DFT results

Compound	Symmetry	Theory	Remark	Result
As2Sr2Zn	P3m1	TASK	doubtful: the gap is so narrow that the bands may be inverted	hole conductivity effective mass (directional harmonic mean) 0.687 m₀
Au2CuPS4	I-4	GGA-PBEsol	doubtful: the gap is so narrow that the bands may be inverted	hole conductivity effective mass (directional harmonic mean) 0.680 m₀
PtSeSr2	R-3m	TASK	doubtful	hole conductivity effective mass (directional harmonic mean) 0.502 m₀
LiPRuTi	F-43m	GGA-PBEsol	-	hole conductivity effective mass (directional harmonic mean) 0.797 m₀; G_VRH 81.92 GPa; Young's modulus E in the Hill approximation 213.2 GPa; elastic stiffness constant C11 242.6 GPa; elastic stiffness constant C12 147.3 GPa
BiBr2CdCl4In	C2	r2SCAN+SOC	-	hole conductivity effective mass (directional harmonic mean) 0.801 m₀; ΔH_mix relative to InCdBiCl6 (P312) and InCdBiBr6 (P312) -0.492 meV atom⁻¹
Cd2SSeTeZn	Cc	HISS	-	hole conductivity effective mass (directional harmonic mean) 0.350 m₀; highest Γ-point phonon frequency of the simulation cell 299.7 1/cm; ΔH_mix relative to Cd2ZnSeTe2 (Cmc21) and Cd2ZnSeS2 (Cmc21) 9.969 meV atom⁻¹
Cs2Ge2O3	R-3m	r2SCAN+rVV10	-	hole conductivity effective mass (directional harmonic mean) 0.282 m₀
NaSnGaF6	P3	r2SCAN+rVV10	doubtful	hole conductivity effective mass (directional harmonic mean) 3.844 m₀
Pb3Te5Zn2	I-4m2	r²SCAN	-	hole conductivity effective mass (directional harmonic mean) 0.417 m₀
InS3Y	R3c	GGA-PBEsol	doubtful	hole conductivity effective mass (directional harmonic mean) 1.228 m₀
CaO6Sb2Sn	R3	r²SCAN	doubtful	hole conductivity effective mass (directional harmonic mean) 2.384 m₀
Al3S4SbSe2	Cm	r²SCAN	-	hole conductivity effective mass (directional harmonic mean) 1.081 m₀